DFT results

| Crystal | Space group | System | Functional | Result |
|---|---|---|---|---|
| As2 Ga1 In2 N1 | P3m1 | at 1.5 GPa | DFT-r2SCAN | density of states within about 0.2 eV of the Fermi level 0.154 states/eV per atom |
| Ba2FeTaO6 (barium iron tantalate) | P4/mmm | under +3% shear between [001] and [110] | DFT (LDA) | density of states within about 0.2 eV of the Fermi level 0.264 states/eV per atom; spin polarisation near the Fermi level -42.24 %; largest spin moment on one atom 2.729 μB; energy relative to the unstrained cell 3.946 meV/atom; shear stress 3.316 GPa |
| tantalum molybdenum selenide (TaMoSe4) | P-6m2 | - | DFT-PBEsol | density of states within about 0.2 eV of the Fermi level 0.433 states/eV per atom |
| ZrS | P63/mmc | on the lattice of TiS | LDA (VWN) | density of states within about 0.2 eV of the Fermi level 0.398 states/eV per atom; mean Fermi velocity 4.560 10⁵ m/s |
| Mn2CdZn intermetallic | P4/mmm | - | revTPSS | density of states within about 0.2 eV of the Fermi level 0.828 states/eV per atom; mean Fermi velocity 3.388 10⁵ m/s; spin polarisation near the Fermi level -53.41 %; largest spin moment on one atom 3.346 μB |
| IrPt7 | Cmmm | -1.5% biaxial strain in the (001) plane | DFT-PBEsol | density of states within about 0.2 eV of the Fermi level 1.607 states/eV per atom; energy relative to the unstrained cell 7.065 meV/atom; mean in-plane stress, positive in tension -5.326 GPa |
| ZrTa4C5 | C2/m | +2.4% biaxial strain in the (001) plane | DFT-PBE | density of states within about 0.2 eV of the Fermi level 0.308 states/eV per atom; energy relative to the unstrained cell 26.10 meV/atom; mean in-plane stress, positive in tension 14.45 GPa |
| AlB2-type TaB2 | P6/mmm | +3.38% shear strain between [11-20] and [1-100] | DFT-r2SCAN | density of states within about 0.2 eV of the Fermi level 0.320 states/eV per atom; mean Fermi velocity 8.978 10⁵ m/s; energy relative to the unstrained cell 7.659 meV/atom; shear stress 7.819 GPa |